Simulation summary

* LaCu₃Si₂ (space group C2/m): r2SCAN average interband ε₂ between 800 and 2500 nm 31
* ZrNiB4 (space group Cmmm): r2SCAN average interband ε₂ between 800 and 2500 nm 33
* Cu₃Au₃Zn₂ (space group Immm): r2SCAN average interband ε₂ between 800 and 2500 nm 50
* CaRh₆Si₄ (space group P-6m2): r2SCAN average interband ε₂ between 800 and 2500 nm 31